Calculations on a recoiling O atom in HfO2 (monoclinic baddeleyite structure, axes a < b < c, β = 99°, bonded to 3 Hf, 192-atom cell at 0 K, kicked along [0.28 -0.91 -1], 45° from pointing at a bonded neighbour, on a line that passes 0.3 Å from the O atom 2.5 Å ahead) with r2SCAN molecular dynamics yield a peak kinetic energy of any non-PKA atom (42.8 eV recoil) of 20.9 eV. With r2SCAN molecular dynamics, we obtain for the carbon recoil atom in carborundum in P6₃mc (polytype 4H, site: one of the inequivalent positions, coordination: 4 Si, cell: 192 atoms at 0 K, recoil direction: [-1 0.52 0.48 0.73], angle to bonded-neighbor direction: 45°, impact parameter: 0.9 Å to Si lying 4.3 Å ahead) a peak kinetic energy of any non-PKA atom (11.9 eV recoil) of 1.5 eV, a peak kinetic energy of any non-PKA atom (14.3 eV recoil) of 1.7 eV, a peak kinetic energy of any non-PKA atom (17.2 eV recoil) of 2.2 eV, a peak kinetic energy of any non-PKA atom (20.6 eV recoil) of 2.6 eV, a peak kinetic energy of any non-PKA atom (24.8 eV recoil) of 2.4 eV and a peak kinetic energy of any non-PKA atom (27.1 eV recoil) of 2.6 eV. With r2SCAN molecular dynamics, we obtain for the boron recoil atom in boron nitride (hexagonal BN structure, atom with 3 N neighbours, 192 atoms at 0 K, lattice from r2SCAN+rVV10, recoil direction [-0.54 -0.46 1 0.4] (43° from a bond), passing 0.8 Å from the B atom 5.0 Å along the path) a peak kinetic energy of any non-PKA atom (11.9 eV recoil) of 1.5 eV, a peak kinetic energy of any non-PKA atom (14.3 eV recoil) of 1.5 eV, a peak kinetic energy of any non-PKA atom (17.2 eV recoil) of 1.6 eV, a peak kinetic energy of any non-PKA atom (20.6 eV recoil) of 2.1 eV, a peak kinetic energy of any non-PKA atom (24.8 eV recoil) of 2.5 eV and a peak kinetic energy of any non-PKA atom (29.7 eV recoil) of 2.2 eV. Calculations on the aluminum recoil atom in aluminium arsenide in F-43m ([-1 1 0.2] knock-on in a 144-atom cell at 0 K, 4-fold coordinated by As, launched 43° from the vector to a bonded neighbour, initial line of flight passing 0.6 Å from the Al atom 4.0 Å ahead) with r2SCAN molecular dynamics yield a peak kinetic energy of any non-PKA atom (6.91 eV recoil) of 1.3 eV, a peak kinetic energy of any non-PKA atom (8.29 eV recoil) of 1.2 eV, a peak kinetic energy of any non-PKA atom (9.95 eV recoil) of 2.3 eV, a peak kinetic energy of any non-PKA atom (10.9 eV recoil) of 1.1 eV and a peak kinetic energy of any non-PKA atom (11.9 eV recoil) of 1.1 eV. With r2SCAN molecular dynamics, we obtain for the aluminum recoil atom in aluminium oxide (structure: corundum, PKA coordination: 6 O, cell: 190 atoms, temperature: 0 K, recoil angle to [000-1]: ~3°, angle from head-on to a bonded neighbor: 61°, impact parameter: 0.2 Å (Al atom 3.8 Å ahead)) a peak kinetic energy of any non-PKA atom (14.3 eV recoil) of 2.0 eV, a peak kinetic energy of any non-PKA atom (15.7 eV recoil) of 2.4 eV, a peak kinetic energy of any non-PKA atom (17.2 eV recoil) of 2.9 eV, a peak kinetic energy of any non-PKA atom (20.6 eV recoil) of 4.1 eV, a peak kinetic energy of any non-PKA atom (24.8 eV recoil) of 5.9 eV and a peak kinetic energy of any non-PKA atom (29.7 eV recoil) of 8.2 eV. Calculations on a recoiling Al atom in AlSb in F-43m (bonded to 4 Sb, 144-atom cell at 0 K, kicked about 3° off [110], 38° from pointing at a bonded neighbour, on a line that passes 0.2 Å from the Al atom 4.4 Å ahead) with r2SCAN molecular dynamics yield a peak kinetic energy of any non-PKA atom (17.2 eV recoil) of 3.6 eV, a peak kinetic energy of any non-PKA atom (20.6 eV recoil) of 4.1 eV, a peak kinetic energy of any non-PKA atom (22.6 eV recoil) of 4.1 eV and a peak kinetic energy of any non-PKA atom (24.8 eV recoil) of 4.2 eV.